Computed values

When HfTiW2Mo2 (space group Imm2) (+1% biaxial strain in the (001) plane) is calculated with TPSS, the near-Fermi-level density of states (DOS, window half-width ≈ 0.2 eV) is 0.488 states/eV per atom. We ran PBEsol on GaAl4As4Bi (space group R3m) and found that its ΔH<sub>f</sub> is -0.29 eV/atom. When IrTaO<sub>4</sub> (space group P2<sub>1</sub>/c) (at 15 GPa) is calculated with r²SCAN+D3(BJ)-ATM, the theoretical VBM–CBM gap is 0.55 eV. We ran PET-OMat-S (machine-learned potential) on a free-standing 2D crystal of Nb<sub>2</sub>PdS<sub>3</sub>Se<sub>3</sub> (+4.8% in-plane biaxial strain) and found that its E(ε) − E(0) is 43.46 meV per atom and its average in-plane stress (tensile positive) is 3.894 N/m. When B2 rhodium aluminide is calculated with PBEsol, the C<sub>44</sub> is 120.3 GPa, the Hill-averaged Poisson ratio is 0.297, the longitudinal sound velocity v<sub>l</sub> (polycrystalline) is 6.500 km/s, the polycrystalline transverse sound velocity is 3.495 km/s and the Debye temperature (elastic) is 492.5 K. When Al (space group Fm-3m) is calculated with TPSS, the C<sub>44</sub> is 39.21 GPa. In experiments on it, the C44 is 28.5 GPa (cubic, single crystal, 298 K). We ran PBEsol on Zr<sub>2</sub>N<sub>2</sub>O (space group I4/mmm) (at 1.5 GPa) (remark: without LO-TO splitting) and found that its highest-frequency Γ mode without LO–TO splitting is 770 cm^-1. We ran PBEsol on L12 Fe<sub>3</sub>Ge and found that its ΔH<sub>f</sub> is -0.13 eV/atom. We ran MACE-MPA-0 (machine-learned potential) on cubic Heusler GaMnNi<sub>2</sub> ((111) in-plane biaxial strain of +1.5%) and found that its E(ε) − E(0) is 5.982 meV per atom and its average of the two in-plane principal stresses (tension taken as positive) is 5.041 GPa. We ran PET-MAD-S 1.6 (machine-learned potential) on thallium lead iodide (space group Pm-3m) (with the lattice vectors of CsPbI<sub>3</sub>) and found that its longitudinal sound velocity v<sub>l</sub> (polycrystalline) is 2.012 km/s, its polycrystalline transverse sound velocity is 1.002 km/s and its Debye temperature (elastic) is 90.19 K. We ran rSCAN on manganese telluride (space group Cmcm) and found that its magnetic moment per atom is 0.00 μB per atom. We ran PW91 on Co<sub>4</sub>SiGe (space group P-6m2) and found that its near-Fermi-level density of states (DOS, window half-width ≈ 0.2 eV) is 0.994 states/eV per atom. We ran r2SCAN on LaB<sub>2</sub> (space group I4/mmm) and found that its lowest ω<sub>opt</sub>(Γ) (< 0 if imaginary) is 118.0 cm^-1. We ran PBE on TiZr<sub>2</sub>SiO<sub>8</sub> (space group I-4) and found that its ΔH<sub>f</sub> is -3.12 eV/atom. When InYN<sub>2</sub> (space group P3m1) is calculated with LDA (remark: doubtful), the static k value is 13.7. We ran rev-vdW-DF2 on Ge<sub>2</sub>Ga<sub>2</sub>Te<sub>5</sub> (space group P-3m1) ((0001) in-plane biaxial strain of -1.5%) and found that its a-axis length is 4.060 Å, its cell parameter along the c axis is 16.87 Å, its calculated density is 6.363 g/cm^3, its average nearest-neighbor distance is 2.825 Å, its shortest Ge nearest-neighbour distance is 2.885 Å and its distance from Ge to its farthest first-shell neighbor is 2.969 Å.